Simulation summary

Zr6PdIn (space group Pm-3) by r2SCAN+SOC => formation energy per atom -0.3 eV atom⁻¹
HgZnSe2 (space group I-42d) by MS-B86bl (remark: doubtful: it includes the strain energy of another functional's geometry) => formation energy per atom -0.4 eV atom⁻¹
LiLa2AgO2Se2 (space group P-4m2) by r2SCAN+D3(BJ)-ATM => formation energy per atom -2.5 eV atom⁻¹
TiTaWRu<sub>3</sub> (space group P3m1) by r2SCAN meta-GGA => formation energy per atom -0.3 eV atom⁻¹
TaPdNi<sub>2</sub>Ge<sub>2</sub> (space group P4mm) by rMS-RPBEl (remark: doubtful: it includes the strain energy of another functional's geometry) => formation energy per atom -0.4 eV atom⁻¹
Cu3In2FeS6 (space group C2) by DFT-LDA (remark: not the ground state; doubtful: it includes the strain energy of another functional's geometry) => formation energy per atom -0.5 eV atom⁻¹
Zn<sub>3</sub>SSe<sub>2</sub> (space group P3m1) by r2SCAN meta-GGA => formation energy per atom -0.9 eV atom⁻¹
ordered ScGa<sub>0.5</sub>Al<sub>0.5</sub> (space group Fm-3m) by MACE-MPA-0 (machine-learned potential) => formation energy per atom -0.5 eV atom⁻¹
K<sub>4</sub>SiCN<sub>4</sub> (space group C2/m) by r2SCAN+D4 (remark: doubtful: it includes the strain energy of another functional's geometry) => formation energy per atom -0.4 eV atom⁻¹
FrFeF<sub>6</sub> (space group R-3m) by r2SCAN+rVV10 => formation energy per atom -2.4 eV atom⁻¹
Zr<sub>2</sub>NiAg (space group Fm-3m) by DFT-LDA => formation energy per atom -0.1 eV atom⁻¹
Y2S2Te (space group P-3m1) by MACE-MPA-0 (machine-learned potential) => formation energy per atom -1.9 eV atom⁻¹
Ti<sub>4</sub>FeS<sub>4</sub> (space group I4/m) by DFT-LDA (remark: doubtful: it includes the strain energy of another functional's geometry) => formation energy per atom -1.5 eV atom⁻¹
V3Mo3Pd2 (space group R32) by r2SCAN meta-GGA => formation energy per atom 0.0 eV atom⁻¹
ZnSbP (space group P3m1) by HSE06 hybrid DFT (remark: doubtful: it includes the strain energy of another functional's geometry) => formation energy per atom 0.2 eV atom⁻¹
ordered Zn<sub>0.6</sub>Hg<sub>0.4</sub>Te (space group R3m) by N12 => formation energy per atom -0.3 eV atom⁻¹
Ca<sub>3</sub>At<sub>4</sub>I<sub>2</sub> (space group P-1) by r2SCAN+D3(BJ) => formation energy per atom -2.0 eV atom⁻¹
Hf<sub>2</sub>Ta<sub>3</sub>VC<sub>6</sub> (space group P-3m1) by HSE06 hybrid DFT (remark: doubtful: it includes the strain energy of another functional's geometry) => formation energy per atom -0.8 eV atom⁻¹
HfTiSe<sub>2</sub>Te<sub>2</sub> (space group P-3m1) by BEEF-vdW => formation energy per atom -0.9 eV atom⁻¹
SrSn3O4 (space group P-62c) by GGA-PBEsol => formation energy per atom -1.7 eV atom⁻¹
inverse Heusler Mn<sub>2</sub>CoSi by OFR2 (remark: doubtful) => formation energy per atom -0.4 eV atom⁻¹
Sc6InBi2S3 (space group C2/m) by r2SCAN+rVV10 => formation energy per atom -1.4 eV atom⁻¹
LaGa<sub>6</sub> (space group P4/mmm) by BLYP (remark: doubtful: it includes the strain energy of another functional's geometry) => formation energy per atom -0.2 eV atom⁻¹
SrLaAuSTe<sub>2</sub> (space group Cmcm) by PET-OMat-S (machine-learned potential) => formation energy per atom -1.4 eV atom⁻¹
Ca2SrBr6 (space group P-62m) by WC => formation energy per atom -2.2 eV atom⁻¹
RbMgSbI<sub>6</sub> (space group P312) by MACE-MPA-0 (machine-learned potential) => formation energy per atom -1.0 eV atom⁻¹
ordered LiMg<sub>0.5</sub>Zn<sub>0.5</sub> (space group Fm-3m) by r2SCAN meta-GGA => formation energy per atom -0.1 eV atom⁻¹
TaV<sub>2</sub>W<sub>3</sub>C<sub>3</sub> (space group P3m1) by GGA-PBEsol => formation energy per atom -0.4 eV atom⁻¹
ScTiFe<sub>4</sub> (space group F-43m) by PET-OMat-S (machine-learned potential) => formation energy per atom -0.3 eV atom⁻¹
Ti<sub>2</sub>CuIn (space group P4/mmm) by SevenNet-l3i5 (machine-learned potential) => formation energy per atom -0.1 eV atom⁻¹
Cs<sub>5</sub>CuSb<sub>2</sub> (space group R-3m) by DFT-LDA => formation energy per atom -0.4 eV atom⁻¹
Pd<sub>3</sub>CuIn<sub>2</sub> (space group P4/mmm) by DFT-LDA => formation energy per atom -0.4 eV atom⁻¹